rVV10+SOC run on trigonal HfVS4 [P-3m1] finished: density of states N(E) averaged over approximately E_F ± 0.4 eV = 0.427 states/eV per atom, largest on-site spin moment = 1.132 Bohr magnetons, maximum magnitude of the site-projected orbital moment = 0.014 Bohr magnetons
PET-OMat-S (machine-learned potential) run on Cr8InGa [P4/m], 1 + 1 superlattice (remark: not the ground state) finished: B_0 = 190 GPa